Crystal  Space group  Case  Theory  Remark  Result
orthorhombic PbO2  Pnma  Cd_Pb, Cd doping level: 25%  r2SCAN  -  N(E) within ~0.4 eV of E_F 0.812 states/eV per atom
TaS5  P21/m  sheet, 2 layers  mBEEF  doubtful  electron work function 5.16 eV
trigonal Zr2C  P-3m1  -  HSE12s  -  V/N 17.3 Å³ per atom
CdSnS2  P4/mmm  Ga substituting for Sn, 1 in 8  MN15-L  -  N(E) within ~0.4 eV of E_F 0.157 states/eV per atom
Si5C  P-4m2  -  r²SCAN+SOC  -  N(E) within ~0.4 eV of E_F 0.039 states/eV per atom
monoclinic Ga4Ir2Sc3  C2/m  -  PET-MAD-S 1.6 (machine-learned potential)  -  E_f -0.87 eV/atom
CaCuO2  P4/mmm  Zr substituting for Ca, 1 in 8  SCAN+rVV10  -  N(E) within ~0.4 eV of E_F 0.158 states/eV per atom
orthorhombic ZnMgSe2  Pmn2_1  -  r2SCAN  -  V/N 24.5 Å³ per atom
Fe6BGe2  P-62m  -  r2SCAN  -  V/N 11.4 Å³ per atom
orthorhombic Ni3Sr2  Cmce  -  rev-vdW-DF2  doubtful: it includes the strain energy of another functional's geometry  E_f -0.08 eV/atom
monoclinic Pt3Ru5  C2/m  -  r2SCAN  -  N(E) within ~0.4 eV of E_F 1.107 states/eV per atom
monoclinic Al4AgTi3  P2/m  v_Ag⁰, 32 atoms per supercell, pure elements as reference  r2SCAN  -  E_f 0.75 eV
tetragonal ZrNi2Ge2  I4/mmm  Si_Ge, 1 of 10 replaced  PET-MAD-S 1.6 (machine-learned potential)  -  substitution energy -0.68 eV
orthorhombic GaAlNiCoIr2Hf2  I2_12_12_1  -  MACE-MPA-0 (machine-learned potential)  doubtful: it relaxed to a cell whose proportions differ from the given one's by over 8%  V/N 15.0 Å³ per atom
GdLa2O3  P-3m1  (10-10) surface, 12.2 Å film  r2SCAN  doubtful: the result may have an error that comes from the set-up or the analysis  largest atomic spin magnetic moment 6.956 μ_B
monoclinic Sc2C3N6  C2/m  v_Sc⁰, calculated in a cell of 33 atoms  r²SCAN+rVV10  -  total spin moment per cell 3 μ_B; largest atomic spin magnetic moment 0.216 μ_B
ZrPt7Ge2  I4/mmm  (100) surface, 8.0 Å film  r2SCAN  -  electron work function 4.93 eV
monoclinic InPdBa  C2/m  (0 1 0) facet, film 4.7 angstroms in thickness  LDA  -  N(E) within ~0.2 eV of E_F 0.553 states/eV per atom
tiemannite (HgSe)  -  Cu_Hg, 1 of 16 replaced  OFR2  -  substitution energy 0.30 eV
rhombohedral TaZr3S8  R-3m  atomically thin sheet, 2-layer-thick film  r²SCAN+D3(BJ)  -  calculated bandgap energy 0.00 eV
orthorhombic perovskite InYO3  -  (1 0 0) facet, film 8.7 angstroms in thickness  PBEsol  -  EA 3.98 eV
monoclinic WYN3  Pm  Si_N (site 2 of 3), 1 of 21 replaced  PBEsol  -  substitution energy 2.56 eV
orthorhombic GaAg2Ca  Pnma  (1 0 0) facet, film 3.9 angstroms in thickness  MS-B86bl  doubtful: it includes the strain energy of another functional's geometry  E_surf 0.85 J/m^2
monoclinic Ni3PdCo  Cm  -  PBEsol  -  longitudinal sound speed in the polycrystalline material 5.924 km/s; aggregate shear-wave velocity V_S 3.104 km/s; elastic Debye temperature θ_D 460.1 K